r2SCAN+rVV10 run on TiAgAu2P5 (P21/m) finished: formation energy = -0.24 eV per atom
r2SCAN+rVV10 run on InGeSb (P3, no. 143) finished: formation energy = -0.09 eV per atom
r2SCAN+rVV10 run on SrC3 (Pnnm, no. 58) finished: formation energy = 0.11 eV per atom
r2SCAN+U run on CuMgV2O6 (P-1, no. 2) finished: formation energy = -2.26 eV per atom
r2SCAN+rVV10 run on InC2 (P-3m1) finished: formation energy = 0.03 eV per atom
r2SCAN+rVV10 run on PtTiF7 (P1) finished: formation energy = -2.60 eV per atom
r²SCAN run on Cs3Au3Bi2 (Cmce, no. 64) finished: formation energy = -0.48 eV per atom
HSEsol run on BaSb2Te4 (Pnma, no. 62) finished: formation energy = -0.66 eV per atom